crystal	symmetry	system	functional	remark	result
bare W(110)	-	band of the Mo-Cl stretch of Cl bonded to Mo and W (one mode per cell) at the reacting site after the step MoCl4* → MoCl3* + Cl* (earlier: MoCl5 dissociates at its bond to Cl), 1.1 nm² cell	r²SCAN+rVV10	not checked against measurements; the product may have lower forms	infrared intensity per cell for polarization perpendicular to the surface 2.5 km/mol
α-quartz SiO2	-	boron–nitrogen defect pair (B_Si–N_O), lowest-energy configuration for each charge state	DFT-r2SCAN	the spin is unsure; the supercell may bias an open shell's anisotropy; not checked against measurements	lowest eigenvalue of the elastic dipole tensor in charge state 0 (positive for lattice expansion) -2.8 eV; middle principal value of the elastic dipole tensor Pij at q = 0 (positive = expands the crystal) -2.6 eV; highest principal component of the elastic dipole tensor, P_max (charge state 0, positive for expansion of the host) 0.0 eV
CH3OH adsorbed on Ir(111) precovered with 3.9 CO per nm²	-	1.03 nm² cell	r²SCAN+rVV10//rev-vdW-DF2	the same calculation in rev-vdW-DF2 missed its lab check on clean surfaces	ΔE_ads (negative for stable adsorption) -0.81 eV; adsorption energy difference from the bare surface (positive if weaker) 0.09 eV
AlN	-	yttrium–nitrogen defect pair (Y_Al–N_i), charge 0, spin 1/2, about Cs symmetry, nucleus: N with 4 Al at 1.85 to 1.91 Å, 2.72 Å from the atom with the most spin, mean of 2 alike	r²SCAN on HSE06 geometries	-	¹⁴N nuclear quadrupole coupling constant -0.70 MHz; spin density integrated over the atom's Voronoi cell 0.013 electrons
the reaction MoCp2Cl2* → MoCp2Cl* + Cl* on Mo(110)	-	-	rev-vdW-DF2	this method missed its lab check; it probably has a faster way to split; further bonds break past the saddle	ETS − EIS, with the adsorbed reactant as initial state 0.26 eV; TS energy vs. gas-phase reactant -3.02 eV
Si-Ge bond oxidation by H2O2 + F⁻ (aqueous, SiGe cluster model Si(GeH3)3-GeH3)	-	stepwise oxidation by 1 molar preassociated etchant with 3 added explicit waters	LC-ωPBE-D3(BJ)/SMD//B3LYP-D4	this method missed its lab check; ωB97M-V's barriers for Ge and SiGe are far above those from measured etch rates	Gibbs free energy barrier at 25 °C (largest rise from the reactants or any preceding minimum) 147.9 kJ mol⁻¹; log10 of the Eyring rate constant per bond (s⁻¹) at 25 °C and 1 M preassociated etchant -13.1
monoclinic (P21/c) ZrO2 with V on 3.12% of cation sites and N on 1.56% of anion sites	-	0 GPa, Zr31VO63N quasirandom supercell, single configuration	DFT (LDA)	not checked against measurements	tr(ε∞)/3 5.43
TaN(100) (cubic, clean, distorted)	-	C atom (bonded to 3 F and C) of intact adsorbed CF3COOH, areal coverage of 0.65 per square nanometer	r²SCAN on r²SCAN+rVV10 geometries	the thin slab distorts; the surface is metastable, as it has a lower form	ground-state Bader charge of C 1.76 e; Bader atomic charge q(C) in the core-hole final state, hole charge counted 0.80 e; increase in the adsorbate's Bader electron population with the core hole (an overestimate of the charge transfer) 0.50
rutile GeO2	-	gallium–gallium defect pair (Ga_Ge–Ga_Ge), charge 0, spin 1, about Cs symmetry, nucleus: Ga with 6 O at 1.87 to 2.08 Å, part of the defect, 2.04 Å from the atom with the most spin	DD-PBE0 on HSE06 geometries	the isotropic part lacks core polarization	A_iso(⁶⁹Ga) -36.2 MHz; anisotropic part (A∥ − a_iso)/2 of the ⁶⁹Ga hyperfine interaction -0.79 MHz
amorphous In-Ga-Zn oxide (In:Ga:Zn = 3:2:1)	-	O atom (bonded to 1 In and 2 Ga; 2.98 Å from the defect) at interstitial H (charge -1; as a hydroxyl; nearest metals Ga at 2.6 Å, In at 2.7 Å, In at 2.8 Å, In at 3.0 Å and In at 3.4 Å)	DFT-r2SCAN	not checked against measurements; a learned potential made the glass; it may ionize in a larger cell; metals trap two of the electrons, and in HSE06 such forms are almost never as stable as charge +1; without the cell's charged background, about 0.2 eV higher per unit of positive charge; with the core hole its sign may differ	initial-state chemical shift of the O 1s binding energy from its mean in the defect-free film -0.18 eV; initial-state contribution to the O 1s binding energy shift, referenced to the same atom with no defect present 0.01 eV
Co	P63/mmc	triangular 10-atom Co island on the (0001) surface, unreconstructed, one layer high on the crystal's own sites, 6×6 cell, bounded by B steps (triangular microfacets)	DFT-PBEsol	-	electron work function 4.6 eV
bare tetragonal SrTiO3(001), TiO2-ended	-	ordered monolayer of the amine C10H6F17N (R-NH2 → RNH2*, R = 1H,1H,2H,2H-perfluorodecyl), 1.65 molecules per nm², 1 per cell	r²SCAN+rVV10 on rev-vdW-DF2 geometries	this kind of calculation missed its lab check; such changes were mostly too negative	change in work function after coating, taken as the vacuum-level step with band bending neglected -1.04 eV
MgO	-	lithium–lithium defect pair (Li_Mg–Li_Mg), charge 0, spin 1, about D2h symmetry, nucleus: Mg with 6 O at 2.04 to 2.12 Å, 2.1 Å from the atom with the most spin, mean of 4 alike	r²SCAN on HSE06 geometries	HSE06, which gave the structure, may spread the hole too far	²⁵Mg quadrupolar coupling constant CQ 0.41 MHz; spin density integrated over the atom's Voronoi cell -0.001 electrons
CH3N(CH3)CH2CHCH2 adsorbed on Al-terminated Ni2Al3(10-11)	-	-	detailed balance with unit sticking on r²SCAN+rVV10//rev-vdW-DF2	the same calculation in rev-vdW-DF2 missed its lab check on binding energies	log10 k_des(200 °C) in s⁻¹ -9.6; log10 k_des(300 °C) in s⁻¹ -4.5; log10 k_des(400 °C) in s⁻¹ -0.9
Mo_Si near the a-SiO2/monolayer MoS2 interface	-	5.3 Å into the amorphous SiO2 from interface 2, at a site bonded to 4 O, Fermi level at the VBM of monolayer MoS2, against bcc Mo and Si	HSE06+D3(BJ)	one site in one model; a hybrid's energy for a metal is a doubtful reference; not checked against measurements	formation energy of the +1 charge state 4.73 eV; formation energy of the 0 charge state 5.43 eV
Ge(110), with one H on each top Ge atom, after replacing 4.4 H per nm² by Br	-	reaction H(surface) + 1/2 Br2(g) → Br(surface) + 1/2 H2(g), 1.36 nm² cell	rev-vdW-DF2//r²SCAN+rVV10	r2SCAN+rVV10 missed its lab check on metals	integral reaction energy at this coverage, averaged from zero coverage -1.30 eV
amorphous In-Ga-Zn-O (In:Ga:Zn = 2:3:1)	-	Ga atom (bonded to 4 O; to 5 O without the defect; 3.00 Å from the defect) at interstitial H (charge -1; as H on metal; nearest metals In at 1.9 Å, In at 2.0 Å, Ga at 3.0 Å, Ga at 3.2 Å and In at 3.4 Å)	HSE06 on r²SCAN geometries	such values missed their lab check; a learned potential made the glass; the structure isn't a minimum in HSE06; usually not the lowest form at this charge	C_Q(⁷¹Ga) -14.0 MHz
α-Al2O3	R-3c	carbon–fluorine defect pair (C_O–F_O), charge -3, C1 symmetry, local vibrational mode: the 2nd highest of 2	DFT-r2SCAN	its lab check passed, but had no case like this; may lie within the host's longitudinal optical band	harmonic vibrational frequency 900 cm-1; harmonic vibrational frequency (80-site supercell, single k-point) 909 cm-1
AlP (F-43m) with Se on 3.12% of the P sites (7.6×10²⁰ cm⁻³)	-	periodic array of neutral dopants, at the undoped r2SCAN lattice	DFT-r2SCAN	not checked against measurements	SOC-induced change in EF − E_CBM (undoped host, rigid-band approximation, same electron concentration) 0.000 eV
cyclo[C(CH2CH3)CH2CH2CH2CH]_ads → cyclo[C(CH2CH3)CH2CH2CHCH]_ads + H_ads at the Al/Ru-terminated RuAl(110) surface	-	-	RPBE//rev-vdW-DF2	the reactant is unbound in this method, so this means little	ETS − EIS, with the adsorbed reactant as initial state 0.42 eV
Mo-for-Al substitution at the Σ3 (112)[1-10] STGB of L1₂-ordered Al3Sc	-	solute coverage 0.61 atoms/nm²	DFT-r2SCAN	not checked against measurements	energy of segregation from the same kind of site in bulk Al3Sc to the most stable site (negative if bound) -0.82 eV
monoclinic HfO2	P21/c	Nb on Hf's site next to interstitial N, charge +1, spin 1/2, about C1 symmetry, nucleus: Nb with 7 O at 1.98 to 2.29 Å and 1 N at 2.09 Å, part of the defect, 2.09 Å from the atom with the most spin	DFT-HSE06	this charge is never the stable one	spin density integrated over the atom's Voronoi cell -0.025 electrons; PAW-sphere s spin population of the atom -0.001 electrons; PAW-sphere p spin population of the atom -0.001 electrons; Nd↑ − Nd↓ in the atom's PAW sphere -0.027 electrons
Os2Al3	I4/mmm	freestanding 1.88 nm thick membrane with (101) surface orientation, made, 31 atomic planes, both surfaces truncated at the Al plane 0.59 Å above the next Al plane	DFT-r2SCAN	not checked against measurements; magnetic here, unlike the bulk, perhaps spuriously	excess energy with respect to bulk at 0 K with metallic aluminum as the reference for surplus atoms 0.166 eV/atom; surface energy per nominal area at 0 K (excess atoms referenced to Al metal) 1.83 J/m^2
lone Mo adatom on the Ru-alloyed Al(111) surface, with Ru in 25% of top-layer sites	-	-	transition-state theory on PBEsol with r²SCAN+rVV10's prefactor	not checked against measurements; a lower route may have been missed; a lower site may have been missed; the adatom is metastable, as it's lower once it enters or rearranges the surface; the adatom is partly embedded, or the surface buckles under it; functionals disagree on its spin; the added element's arrangement is assumed; the prefactor is assumed, and may be tenfold off	adatom-surface atom exchange rate per path at 25 °C 7.9e+09 s⁻¹; adatom-surface atom exchange rate per path at 100 °C 3.2e+10 s⁻¹; adatom-surface atom exchange rate per path at 250 °C 1.6e+11 s⁻¹; adatom-surface atom exchange rate per path at 400 °C 3.8e+11 s⁻¹
the reaction C2H6* → C2H5* + H* on Rh(100)	-	-	RPBE//rev-vdW-DF2	not checked against measurements	energy change of the surface reaction, each species adsorbed on its own 0.29 eV
wurtzite GaN with Lu on 33.3% of the cation sites	-	(0001) film at 0% biaxial strain, one quasi-random Ga32Lu16N48 cell, uniform polarization reversal through the layered hexagonal structure	HSE06 on r²SCAN+rVV10 geometries	not checked against measurements	ferroelectric switching energy barrier 358.5 meV per formula unit
rhombohedral LaAlO3	R-3c	Bi on Al's site, net spin 0 μB at charge +2 and 1 μB at charge +1	HISS	one charge is never the lowest (negative U); such values missed their lab check	PL FWHM (0 K, hole capture, initial charge +1) 0.70 eV
HfZrO4	Pc	nitrogen–yttrium defect pair (N_O–Y_Hf), polar orthorhombic phase, Hf and Zr in alternate (001) planes, charge +3, spin 1/2, on the O site with 2 Hf and 1 Zr at a mean 2.11 Å, about C1 symmetry, nucleus: O with 2 Zr at 2.02 to 2.20 Å and 1 Hf at 2.13 Å, 3.25 Å from the atom with the most spin	PBEsol on HSE06 geometries	-	¹⁷O Fermi contact term -3.00 MHz; ¹⁷O anisotropic HFCC A_aniso (A∥ = A_iso + 2A_aniso) -2.30 MHz; ¹⁷O nuclear quadrupole coupling e²Qq/h 1.31 MHz; spin density integrated over the atom's Voronoi cell 0.013 electrons
(110) face of bare tantalum	-	ordered monolayer of the thiol C11H24OS (R-SH → RS* + ½ H2, R = 11-hydroxyundecyl), 3.72 × 10¹⁴ molecules/cm², 2 per cell	optB88-vdW on rev-vdW-DF2 geometries	this kind of calculation missed its lab check; such changes were mostly too negative; noisy by about 0.05 eV	ΔWF upon coating -2.01 eV
aqueous species Cr(C6H4O2)2(H2O)2⁻	-	octahedral, quartet, ligand bound by 4 phenolic O; ligand, in any protonation state: catecholate	B3LYP-D4/C-PCM with no outer waters	-	d(O–H) of the most positively charged hydrogen 0.972 angstrom; ZPE correction 587.4 kJ mol⁻¹; ligancy of Cr 6
clean In0.5Ga0.5As(110) slab	-	surface Ga atom (bonded to 3 As, and to Cl of the adsorbate; 0.4 Å below the adsorbate-free surface's top heavy atom) beside reacted SiCl4 (split into Cl3Si (on As) and Cl (on Ga)), areal coverage of 0.69 per square nanometer	PBEsol ΔSCF on r²SCAN+rVV10 geometries	its lab check passed, but had no case like this; the alloy is an ordered stand-in; other products may be lower	Ga 2p3/2 CLS relative to the substrate component 0.13 eV
Ti₂N	P4₂/mnm, #136	I in an interstitial position (Iᵢ), I2 partial pressure of 1 bar, provided no compound precipitates	DFT-r2SCAN	not checked against measurements; the lowest interstitial has a host atom off its site, which may take a high barrier to reach; in the undisturbed crystal it would dissolve less, bind to vacancies more strongly and perhaps move faster; the small cell strains the interstitial, raising its energy	common logarithm of the equilibrium I-to-host atom ratio in solid solution at 100 °C -97.7; common logarithm of the equilibrium I-to-host atom ratio in solid solution at 400 °C -56.3; common logarithm of the equilibrium I-to-host atom ratio in solid solution at 800 °C -37.0